Calculated properties

Within DFT-HSE06, SrCd₅Bi₄ in P3̄m1, no. 164 (uniaxially strained by +0.5% along [112̄0]) is found to have a calculated E_gap of 0.00 eV.